Computed values

DFT (r2SCAN) gives HfTi2Al (space group P4/mmm, no. 123) a D(E_F) with spin-orbit interaction of 0.86 per eV per atom and a spin-orbit-corrected cohesive energy E_coh of 4.98 eV atom⁻¹. DFT (r2SCAN) gives Sc8AsP3Se4 (space group R-3m, no. 166) a CIE 1976 lightness of 60, a colour parameter a* of -1, a b* of -6 and a CIE 1976 a,b chroma of 6.